DFT results

Compound & Case & Functional & Remark & ΔE$_B$(Hf 4f7/2) relative to the substrate line [eV] \\
\hline
OH-terminated amorphous HfO$_2$ (6.7 OH nm⁻²) & surface Hf atom (bonded to 6 O, and to N of the adsorbate; 3.3 Å below the adsorbate-free surface's top heavy atom) beside intact adsorbed 1,2,4-triazole, adsorbed at a surface density of 0.84 × 10¹⁴ per cm² & PBEsol ΔSCF on r²SCAN+rVV10 geometries & its lab check passed, but had no case like this; one small patch, and a learned potential made the glass; less sure for a transition metal in a compound & 0.27 \\